Simulation summary

According to DFT (r2SCAN), an O atom (neighbours Zn at 1.98 Å (which has 4 O), Zn at 2.02 Å (3 O), Zn at 2.02 Å (4 O), In at 2.17 Å (6 O); 2.92 Å from the defect) at an O vacancy (charge +1; the missing O was bonded to 1 In and 2 Zn; nearest metals Zn at 1.7 Å, Zn at 2.0 Å, In at 2.4 Å, In at 3.4 Å and Zn at 3.6 Å) in amorphous In-Zn-O with In:Zn = 1:1 (remark: not checked against measurements; a learned potential made the glass; the structure isn't a minimum in HSE06; it may ionize in a larger cell; this form is never the stable one in HSE06) has an isotropic ¹⁷O hyperfine constant a_iso of -28.0 MHz, a smallest-magnitude principal value of the ¹⁷O hyperfine tensor of -22.4 MHz, a principal value of A(¹⁷O) with the second-largest magnitude of -22.5 MHz and a ¹⁷O hyperfine tensor eigenvalue of greatest magnitude of -39.3 MHz. According to CCSD(T)//ωB97X-D3(BJ), the gas-phase dissociative ionization e⁻ + Ga(iPr) → Ga + iPr⁺ + 2 e⁻ (remark: not checked against measurements) has a thermochemical threshold at 0 K of 9.69 eV. According to scalar-relativistic Hartree-Fock, a free pair of neutral antimony and lutetium atoms (lowest electronic state found, relative to the separated-atom limit) (remark: not checked against measurements) has an interaction energy at a separation of 0.4 Å of 8024.2 eV, an interaction energy at a separation of 0.45 Å of 5512.7 eV, an interaction energy at a separation of 0.5 Å of 3900.8 eV, an interaction energy at a separation of 0.6 Å of 2111.9 eV, an interaction energy at a separation of 0.7 Å of 1210.5 eV and an interaction energy at a separation of 0.8 Å of 714.5 eV. At the a collision-limit estimate on ωB97M(2)//PBE0-D3(BJ) level, the gas-phase reaction Pd(PMe3)4 → Pd(PMe3)3 + PMe3 (remark: not checked against measurements) shows a log₁₀ of the upper-bound high-pressure-limit rate coefficient in s⁻¹ at 200 °C of 10.5 and a log₁₀ of the upper-bound high-pressure-limit rate coefficient in s⁻¹ at 300 °C of 12.3. According to B2GP-PLYP-D3(BJ)//ωB97X-D3(BJ), gaseous Cu(PMe3) (name: (trimethylphosphine)copper) (remark: not checked against measurements) has a vertical ionization potential of 5.18 eV, an IE_ad of 5.08 eV, an EA (adiabatic, anion made up of loosely associated fragments) of 0.44 eV and an E(neutral) − E(anion) at the optimised anion geometry (weakly bound fragments) of 1.27 eV. At the r²SCAN+rVV10 level, the reaction Si-OH + H2 → Si-H + H2O of one molecule with one Si-OH bond in a-SiO2 (1 OH per 6 Si, Si36O75H6 supercell) (at one 1.62 Å bond picked as typical, with the attacked Si bonded to 4 O, and the leaving O to 1 H and 1 Si at an angle of 124° to the bond, in the product) (remark: the glass is a bond-switching model) shows a r(Si_attacked–H_mol) for the molecule's attacking atom of 1.47 angstrom. At the HISS level, substitutional magnesium on the silicon site (Mg_{Si}) in beta-trisilicon tetranitride (space group P6_3/m, #176) (overall spin moment 2 μB when the defect charge is 0, 1 μB when it is -1) (remark: such values missed their lab check) shows an effective phonon energy ħΩ in charge state 0, along the 0/-1 configuration coordinate of 67 meV, a structural relaxation energy of the q = -1 state from the atomic positions of the q = 0 state of 1.01 eV, a HR factor, q = -1, starting at the q = 0 geometry of 12, an effective phonon energy ħΩ in charge state -1, along the 0/-1 configuration coordinate of 75 meV and a photoluminescence linewidth at 0 K for recombination of a conduction-band electron with the defect in charge state 0 of 0.69 eV. According to transition-state theory on HSE06-D3(BJ)//r²SCAN+rVV10, the reaction O-H* + MoO2Cl2 → O-MoO2Cl* + HCl at a full inhibitor layer of bis(dimethylamino)dimethylsilane (bound by SiMe2(NMe2)2 + H* → SiC4H12N* + C2H7N; 3.1 per nm²), less one molecule per cell, on amorphous Ta2O5 with 4.7 OH per nm² (1.27 nm² cell, gas at 10 Pa) (remark: not checked against measurements; one patch of a glass that a learned potential made; the slab has a lower form; with estimated vibrations) has a log10(r_net / s⁻¹) per site at 250 °C, competing reactions neglected of 1.8, a log10(r_net / s⁻¹) per site at 400 °C, competing reactions neglected of 1.2 and a log10(r_net / s⁻¹) per site at 550 °C, competing reactions neglected of 0.9.